Calculated properties

## corundum (aluminum oxide), fluorine–chlorine defect pair (FO–ClO), charge +1, spin 1/2, about C1 symmetry, nucleus: O with 4 Al at 1.77 to 2.20 Å, 2.2 Å from the atom with the most spin
r2SCAN on HSE06 geometries results
remark: this charge is never the stable one
quadrupole coupling eQVzz/h of ¹⁷O: -2.32 MHz
net spin on the atom (in its Voronoi cell): 0.102 electrons

## monoclinic HfO2 [P21/c], Sc on Hf's site next to W on Hf's site, charge 0, spin 1/2, about C1 symmetry, nucleus: O with 1 W at 1.92 Å and 2 Hf at 2.15 to 2.18 Å, 1.92 Å from the atom with the most spin
r2SCAN on HSE06 geometries results
remark: the sign means little, as η is near 1
quadrupole coupling eQVzz/h of ¹⁷O: -2.31 MHz